First-principles data

Crystal  Space group  Functional  Result
GeTaS2  P63/mmc  DFT (r2SCAN)  Ge 4s projected DOS at the Fermi level (states/eV per Ge atom) 0.066; Ge 4p projected DOS at the Fermi level (states/eV per Ge atom) 0.28; Ta 5d projected DOS at the Fermi level (states/eV per Ta atom) 0.61; S 3p projected DOS at the Fermi level (states/eV per S atom) 0.090
RuB  P-6m2  DFT (r2SCAN)  Ru 4d projected DOS at the Fermi level (states/eV per Ru atom) 0.42; B 2p projected DOS at the Fermi level (states/eV per B atom) 0.065
InTaSe2  P-6m2  DFT (r2SCAN)  In 5s projected DOS at the Fermi level (states/eV per In atom) 0.041; In 5p projected DOS at the Fermi level (states/eV per In atom) 0.45; Ta 5d projected DOS at the Fermi level (states/eV per Ta atom) 0.57; Se 4p projected DOS at the Fermi level (states/eV per Se atom) 0.15
SrYPt2Zn2  P-3m1  DFT (r2SCAN)  Sr 4d projected DOS at the Fermi level (states/eV per Sr atom) 0.68; Y 4d projected DOS at the Fermi level (states/eV per Y atom) 1.25; Pt 5d projected DOS at the Fermi level (states/eV per Pt atom) 0.19; Zn 3d projected DOS at the Fermi level (states/eV per Zn atom) 0.010
CaPt4Sn2  P42/mnm  DFT (r2SCAN)  Ca 3d projected DOS at the Fermi level (states/eV per Ca atom) 0.28; Pt 5d projected DOS at the Fermi level (states/eV per Pt atom) 0.32; Sn 5s projected DOS at the Fermi level (states/eV per Sn atom) 0.051; Sn 5p projected DOS at the Fermi level (states/eV per Sn atom) 0.42
Ca2Y3Pt2  C2/m  DFT (r2SCAN)  Ca 3d projected DOS at the Fermi level (states/eV per Ca atom) 0.32; Y 4d projected DOS at the Fermi level (states/eV per Y atom) 0.77; Pt 5d projected DOS at the Fermi level (states/eV per Pt atom) 0.087
BaSrAgGe3  Fmmm  DFT (r2SCAN)  Ba 5d projected DOS at the Fermi level (states/eV per Ba atom) 0.35; Sr 4d projected DOS at the Fermi level (states/eV per Sr atom) 0.14; Ag 4d projected DOS at the Fermi level (states/eV per Ag atom) 0.017; Ge 4s projected DOS at the Fermi level (states/eV per Ge atom) 0.013; Ge 4p projected DOS at the Fermi level (states/eV per Ge atom) 0.15
Ba2CaAlSi2  Ibam  DFT (r2SCAN)  Ba 5d projected DOS at the Fermi level (states/eV per Ba atom) 0.80; Ca 3d projected DOS at the Fermi level (states/eV per Ca atom) 0.32; Al 3p projected DOS at the Fermi level (states/eV per Al atom) 0.15; Si 3p projected DOS at the Fermi level (states/eV per Si atom) 0.11